With MACE-MPA-0 (machine-learned potential), we obtain for HgCdSe2 in P3m1, #156 (at 4 GPa) a lowest zone-centre optic mode frequency (negative when imaginary) of 18.39 cm^-1.

Calculations on ScInN2 in P4/nmm, #129 with PET-MAD-S 1.6 (machine-learned potential) yield a lowest zone-centre optic mode frequency (negative when imaginary) of 118.2 cm^-1.

Calculations on Ag4GaAl7 in R3m with MACE-MPA-0 (machine-learned potential) yield a C44 of 13.94 GPa.

Calculations on rutile VO2 in P4_2/mnm, #136 with PET-OMat-S (machine-learned potential) (remark: doubtful: it relaxed to a cell whose proportions differ from the given one's by over 8%) yield a lowest zone-centre optic mode frequency (negative when imaginary) of 174.9 cm^-1.